With r²SCAN, we obtain for P substituted at the Ru position in non-crystalline Ru80P20 (mean value over the sites sampled) (remark: this method missed its lab check; a learned potential made the glass; some hops differ from the host atom's; sites were chosen for an easy hop of the host's atom) a difference in vacancy-mediated diffusion activation energy from Ru self-diffusion, taken as barrier difference less vacancy binding energy of -0.22 eV.